DFT results

r2SCANh predicts that BaSr$_{4}$Lu$_{2}$Bi$_{4}$O$_{18}$ (space group P2$_{1}$) has a volume per atom of 14.8 Å³/atom.
r2SCAN gives Mn$_{2}$AlSn$_{3}$Si$_{3}$ (space group I4mm) a rigidity modulus of 41 GPa and an E of 105 GPa.
r2SCAN+U predicts that ScTiO$_{3}$ (space group R-3) has an E(lowest collinear) − E(spin spiral) of 0.0 meV per magnetic atom, a fraction of the spin-twist energy cost canceled by competing exchange interactions of 40 %, an angle away from parallel or antiparallel alignment for the spiral's nearest rotating spins of 0.00 deg and a magnitude of the spin-spiral wave vector q of 0 ° per nm.
r2SCAN gives Mo$_{5}$N$_{6}$ (space group P6$_{3}$/mcm) a magnetization M of 0.00 Bohr magnetons per atom.
r2SCAN predicts that Mn$_{2}$IrAl (space group Cmcm) has a magnetization M of 0.00 Bohr magnetons per atom.
r2SCAN+rVV10 gives LiAl(CO$_{3}$)$_{2}$·10H$_{2}$O (space group P-1) a rigidity modulus of 16 GPa and an E of 41 GPa.
r2SCAN+rVV10 predicts that VPt$_{2}$Sb$_{3}$ (space group Pm) has a magnetization M of 0.00 Bohr magnetons per atom.
r2SCAN+U+rVV10 predicts that Cu$_{3}$Re$_{2}$O$_{10}$ (space group P-1) has a maximum local magnetic moment of 0.67 μB, a saturation magnetisation μ_0M_s of 0.06 T and a min(E$_{non}$-FM) − E$_{FM}$ of -23 meV per magnetic atom.